Simulation summary

crystal	system	method	remark	result
gaseous Mg(acac)2(NH2Me)	acac: acetylacetonato	PBE0-D3(BJ)	-	dipole moment 2.66 D; HOMO energy -6.18 eV; calculated HOMO-LUMO gap 5.43 eV; zero-point energy 769.6 kJ/mol; standard entropy at 298 K 647 J/(mol K); harmonic wavenumber of the strongest infrared band 1663 cm-1
gaseous Si(OEt)4	name: tetraethoxysilane (TEOS)	ωB97M-V without VV10//ωB97X-D3(BJ)	-	dipole moment 0.02 D
gaseous GeMe2(NH2)	name: amidodimethylgermanium	ωB97M-V without VV10//ωB97X-D3(BJ)	-	dipole moment 0.39 D
an isolated pair of neutral Si and Br atoms	lowest electronic state found, positive if the Br end is positive	scalar-relativistic r2SCAN	-	dipole moment (0.2 Å apart) -0.17 D; dipole moment (0.25 Å apart) -0.78 D; dipole moment (0.3 Å apart) -1.01 D; dipole moment (0.35 Å apart) -0.34 D; dipole moment (0.4 Å apart) -0.24 D; dipole moment (0.45 Å apart) 1.35 D
gaseous Sr(thd)2(thf)4	from the crystal with space group C2/c, 2 formula units per primitive cell	rev-vdW-DF2	-	dipole moment 0.90 D; mean Sr-O bond length 2.591 Å
Ca–Ga pair (neutral atoms, isolated)	positive sign corresponds to δ+ on Ga, lowest electronic state obtained	scalar-relativistic r2SCAN	-	dipole moment (1.1 Å apart) -6.87 D; dipole moment (1.2 Å apart) -7.00 D; dipole moment (1.3 Å apart) -7.11 D; dipole moment (1.4 Å apart) -7.22 D; dipole moment (1.5 Å apart) -7.33 D; dipole moment (1.6 Å apart) -7.45 D
gaseous CoH(CH2CHCH2)(NH2)(CO)2	-	ωB97X-D3(BJ)	a species has a lower, rearranged form	dipole moment 1.80 D
Rb–Mo pair (neutral atoms, isolated)	positive sign corresponds to δ+ on Mo, lowest electronic state obtained	scalar-relativistic r2SCAN	-	dipole moment (2.4 Å apart) -5.53 D; dipole moment (2.6 Å apart) -5.17 D; dipole moment (2.8 Å apart) -4.94 D; dipole moment (3 Å apart) -4.81 D